{"compound": "In2Ga2PSb3", "space_group": "Pmm2", "method": "DFT (PBE)", "volume [Å³ per atom]": 30.6}
{"compound": "Au2BrI", "space_group": "Amm2", "system": "Te substituting for Br, 1 in 8", "method": "PBE+D3(BJ)", "lattice constant a [Å]": 3.899, "lattice constant b [Å]": 6.897, "lattice constant c [Å]": 8.239, "mean distance from the doped site to its 2 nearest neighbours [Å]": 2.635, "change in volume per atom [%]": -0.753}
{"compound": "Hf3CN2", "space_group": "P-3m1", "system": "P substituting for C, 1 in 4", "method": "DFT (PBEsol)", "lattice constant a [Å]": 3.249, "lattice constant c [Å]": 7.910, "mean distance from the doped site to its 6 nearest neighbours [Å]": 2.417, "change in volume per atom [%]": 3.542}
{"compound": "HfMoSi₂C₄", "space_group": "P3m1", "system": "Fe_Mo defect, 1 in 4", "method": "DFT (PBE)", "remark": "doubtful: the average over energy may be far from the value at the Fermi level itself, and can even change the other way", "density of states within about 0.4 eV of the Fermi level [states/eV per atom]": 0.277}